Computed values

[N12] monoclinic ordered Cd0.25Zn0.75S0.75Se0.25 [Cm]: hole mass (harmonic mean over directions) = 0.466 m_e